{"formula": "AlInIr4Mn2", "sg": "No. 123", "xc": "HSE06", "N(E) within ~0.2 eV of EF [states/eV per atom]": 0.297, "spin polarisation near the Fermi level [%]": 53.38, "largest local spin magnetic moment μ_spin [Bohr magnetons]": 4.258}
{"formula": "NiRu3", "sg": "No. 25", "case": "-0.75% biaxial strain parallel to (001)", "xc": "PBEsol", "N(E) within ~0.2 eV of EF [states/eV per atom]": 1.006, "avg. Fermi velocity vF [10⁵ m/s]": 3.522, "elastic strain energy [meV per atom]": 2.978, "⟨σ∥⟩ (tension positive) [GPa]": -4.618}
{"formula": "PdCrP", "sg": "No. 189", "case": "parallel (FM) spin order", "xc": "r2SCAN", "N(E) within ~0.2 eV of EF [states/eV per atom]": 0.214, "spin polarisation near the Fermi level [%]": -5.16, "largest local spin magnetic moment μ_spin [Bohr magnetons]": 3.229}
{"formula": "GaNi6Ti", "sg": "No. 123", "case": "+3.6% shear, axes [100] and [001]", "xc": "PBEsol", "N(E) within ~0.2 eV of EF [states/eV per atom]": 0.784, "elastic strain energy [meV per atom]": 6.239, "shear stress component [GPa]": 5.008}
{"formula": "HgFe5", "sg": "No. 65", "xc": "PBEsol", "N(E) within ~0.2 eV of EF [states/eV per atom]": 0.740, "spin polarisation near the Fermi level [%]": -32.26, "VRH shear modulus G [GPa]": 65.91, "E_Hill [GPa]": 175.4, "largest local spin magnetic moment μ_spin [Bohr magnetons]": 2.569, "νH": 0.330}
{"formula": "NiZrAs", "sg": "No. 63", "xc": "r²SCAN+D3(BJ)", "N(E) within ~0.2 eV of EF [states/eV per atom]": 0.720}
{"formula": "Ag2Au5Mg", "sg": "No. 139", "case": "-1.5% biaxial strain parallel to (100)", "xc": "PBEsol", "N(E) within ~0.2 eV of EF [states/eV per atom]": 0.288, "elastic strain energy [meV per atom]": 2.476, "⟨σ∥⟩ (tension positive) [GPa]": -1.789}
{"formula": "Hf2ReS3Se3", "sg": "Cm", "case": "+0.5% biaxial strain in the (001) plane", "xc": "r²SCAN+D3(BJ)-ATM", "N(E) within ~0.2 eV of EF [states/eV per atom]": 0.167}
{"formula": "VWSe4", "sg": "No. 35", "case": "at the lattice parameters of WMoSe4", "xc": "r²SCAN+rVV10", "N(E) within ~0.2 eV of EF [states/eV per atom]": 0.488}
{"formula": "AlCo3", "sg": "Pm-3m", "case": "+3% biaxial strain in the (001) plane", "xc": "PBEsol+SOC", "N(E) within ~0.2 eV of EF [states/eV per atom]": 1.549, "largest local spin magnetic moment μ_spin [Bohr magnetons]": 1.472, "largest magnitude of the atomic orbital moment μL [Bohr magnetons]": 0.113}
{"formula": "PtCoLa2C", "sg": "No. 123", "xc": "HSE06", "N(E) within ~0.2 eV of EF [states/eV per atom]": 0.396, "VRH shear modulus G [GPa]": 37.62, "E_Hill [GPa]": 101.3, "elastic stiffness constant C11 [GPa]": 189.8, "elastic stiffness constant C12 [GPa]": 71.36, "elastic stiffness constant C13 [GPa]": 40.78}
{"formula": "PdNb5TiTa", "sg": "No. 71", "case": "under uniaxial strain of -1.2% in the [100] direction", "xc": "PBEsol", "N(E) within ~0.2 eV of EF [states/eV per atom]": 1.246, "elastic strain energy [meV per atom]": 1.068, "longitudinal stress in uniaxial tension (+) or compression (−) [GPa]": -1.836}
{"formula": "TaRbBr3", "sg": "No. 194", "xc": "WC", "remark": "doubtful: a missing or small moment may come from starting with too little spin, or none", "N(E) within ~0.2 eV of EF [states/eV per atom]": 0.063}
{"formula": "Al4Hf2Y", "sg": "No. 139", "case": "+1.6% biaxial strain in (001), no Poisson relaxation", "xc": "BEEF-vdW", "remark": "doubtful: the average over energy may be far from the value at the Fermi level itself, and can even change the other way", "N(E) within ~0.2 eV of EF [states/eV per atom]": 0.804}
{"formula": "CaIrPb2", "sg": "Cmcm", "case": "+1% biaxial strain in the (001) plane", "xc": "r2SCAN", "N(E) within ~0.2 eV of EF [states/eV per atom]": 0.480, "elastic strain energy [meV per atom]": 1.013, "⟨σ∥⟩ (tension positive) [GPa]": 0.703}
{"formula": "CdSn3O4", "sg": "No. 38", "case": "at the lattice parameters of Sn3ZnO4", "xc": "r2SCAN", "N(E) within ~0.2 eV of EF [states/eV per atom]": 0.030}
{"formula": "Zr2I4BrCl", "sg": "No. 6", "case": "at p = 3 GPa", "xc": "LDA", "N(E) within ~0.2 eV of EF [states/eV per atom]": 0.439}
{"formula": "Fe3Au5CoNi", "sg": "Pm", "xc": "PBEsol", "N(E) within ~0.2 eV of EF [states/eV per atom]": 0.928, "spin polarisation near the Fermi level [%]": -72.55, "largest local spin magnetic moment μ_spin [Bohr magnetons]": 2.889}
{"formula": "Fe2CaC2", "sg": "No. 139", "case": "at p = 4 GPa", "xc": "r2SCAN", "N(E) within ~0.2 eV of EF [states/eV per atom]": 0.511}
{"formula": "CaCoAgSi2", "sg": "I-4m2", "xc": "PBEsol", "N(E) within ~0.2 eV of EF [states/eV per atom]": 0.694, "spin polarisation near the Fermi level [%]": -14.28, "VRH shear modulus G [GPa]": 50.70, "E_Hill [GPa]": 131.0, "elastic stiffness constant C11 [GPa]": 160.8, "elastic stiffness constant C12 [GPa]": 60.78}
{"formula": "MnRu", "sg": "Pm-3m", "case": "on the lattice of MnFe", "xc": "HSE06", "N(E) within ~0.2 eV of EF [states/eV per atom]": 0.288, "spin polarisation near the Fermi level [%]": 55.27, "largest local spin magnetic moment μ_spin [Bohr magnetons]": 3.364}
{"formula": "Nb2MoO6", "sg": "P-31m", "xc": "r2SCAN", "N(E) within ~0.2 eV of EF [states/eV per atom]": 0.703}
{"formula": "Zn4CuO5", "sg": "No. 71", "xc": "AM05", "N(E) within ~0.2 eV of EF [states/eV per atom]": 0.306, "spin polarisation near the Fermi level [%]": -38.08, "largest local spin magnetic moment μ_spin [Bohr magnetons]": 0.363}
{"formula": "Sn4AuCo2", "sg": "No. 166", "case": "at p = 10 GPa", "xc": "PBEsol", "N(E) within ~0.2 eV of EF [states/eV per atom]": 0.446}